First-principles data

| Crystal | Symmetry | Theory | Bulk modulus B [GPa] |
|---|---|---|---|
| ScZr3N4 | Pm-3m | r2SCAN | 253 |
| Ag2CdSiTe3Se | P1 | r2SCAN | 44 |
| Mg24ZnNi7O32 | Pm-3m | r2SCAN+U | 177 |
| Co2ZnSi | P4/mmm | r2SCAN | 197 |
| Ag16Cd8RhSi7O32 | P1 | r2SCAN | 80 |
| SrAg2GeS4 | I222 | r2SCAN+rVV10 | 53 |
| Sr6Si2O | P21/c | r2SCAN | 29 |
| Al2SnO5 | C2/c | r2SCAN+rVV10 | 218 |
| Sm3WO7 | C2221 | r2SCAN | 126 |
| Ta4Fe4Si7 | I4/mmm | r2SCAN+rVV10 | 211 |
| Nb13W3 | Amm2 | r2SCAN | 194 |
| Zn3Mo2O9 | P21/m | r2SCAN+U | 52 |
| Y2Pt7Ga12 | P-6 | r2SCAN | 135 |
| Ca3Cu2O5 | Immm | r2SCAN+rVV10 | 133 |
| Hg2Cd | I4/mmm | r2SCAN+rVV10 | 50 |
| Co4Ir5 | Immm | r2SCAN | 282 |
| In3BiTe | P3m1 | r2SCAN+rVV10 | 27 |
| Ga2AlSb3 | I-4m2 | r2SCAN+rVV10 | 56 |
| BaGa2O4 | P21 | r2SCAN | 79 |
| LiMnI3 | R-3 | r2SCAN+U+rVV10 | 24 |
| CuIn12V3O28 | Imm2 | r2SCAN | 168 |
| Na5GeAs3 | P21/c | r2SCAN | 29 |
| BiPd2Te2 | P63/mmc | r2SCAN | 42 |
| Nd2Ni2In | P4/mbm | r2SCAN | 77 |
| Cd7Pb2 | R-3m | r2SCAN | 49 |
| Ti3NbC4 | Cmmm | r2SCAN | 276 |
| CaYO2(O2) | Cm | r2SCAN+rVV10 | 91 |
| ZnTi6N4 | Cmcm | r2SCAN+rVV10 | 220 |
| Ir2NbAl | P4/mmm | r2SCAN | 266 |
| KBaVO4 | Pnma | r2SCAN+rVV10 | 56 |
| Ag2CdGeSe2S2 | C2 | r2SCAN+rVV10 | 54 |
| Pb3Te2Se | P-3m1 | r2SCAN+rVV10 | 48 |